strained cells' stresses (r²SCAN) predicts that tetragonal Ba$_2$ZnN$_2$ [I4/mmm, tetragonal] (temperature: 600, bands: hse06, carriers: holes, doping: 19) has a longitudinal modulus used as AMSET input of 91 GPa.

r2SCAN meta-GGA predicts that the (0001) surface of trigonal Al$_2$Ti$_5$Si$_2$N$_{10}$ [P-3m1, trigonal] has an E$_{vac}$ − E$_F$ of 3.15 eV.

r2SCAN meta-GGA gives orthorhombic AlSbO$_4$ [Cmmm, orthorhombic] (temperature: 300) a c-axis κ$_{lat}$ at room temperature from first-principles Boltzmann transport (r²SCAN) of 58.41 W/(m·K) and a r2SCAN-calculated κ$_{ph}$/CLTE at room temperature of 9.72 MW/m.

r2SCAN meta-GGA predicts that monoclinic KNa$_2$PO$_4$ [P2$_1$/c, monoclinic] has a static relative permittivity of 6.8.

HSE06+D3 gives KLiTe [P63/mmc] a net magnetization of 0.00 μB per atom.

r²SCANh gives AgThNTe [P4/nmm] a ΔE$_f$ of -1.39 eV/atom.

r2SCAN meta-GGA predicts that WMoN [Pbcm] has a computed band gap of 0.00 eV.

r2SCAN meta-GGA gives NiMoN2 [P63/mmc] a ΔE vs. competing phases of 59 meV per atom and a cohesive energy of the solid of 5.24 eV/atom.

r2SCAN meta-GGA predicts that the (105) surface of tetragonal Mo$_2$N has an E$_{vac}$ − E$_F$ of 3.83 eV. As measured, Mo2N (phase not stated) has a work function of 5.33 eV.

r2SCAN meta-GGA gives rhombohedral LaBiMgSiO$_6$ [R3, rhombohedral] a computed band gap of 3.68 eV.

r²SCAN+rVV10 gives monoclinic Ga$_2$Te$_5$ [C2/m, monoclinic] an atomic volume of 32.0 Å3/atom.

r2SCAN meta-GGA gives the (01-15) surface of rhombohedral Ti$_3$Mo$_4$C$_7$ [R-3m, rhombohedral] a surface energy σ of 2.94 J m⁻².

HSE06 hybrid DFT gives ZrTiRu2Rh2Al2 [R3m] a ΔE$_f$ of -1.19 eV/atom.

r2SCAN meta-GGA gives trigonal Sr$_2$InO(OH)$_3$ [P3m1, trigonal] a ΔE$_f$ of -1.85 eV/atom.

r²SCAN+rVV10 predicts that orthorhombic ordered Cd$_{0.5}$Zn$_{0.5}$Sb [Pca2$_1$, orthorhombic] has an atomic volume of 26.4 Å3/atom.

r²SCAN, from the Fermi surface gives Ta$_2$GaC MAX phase a mean plasma frequency of 4.98 eV.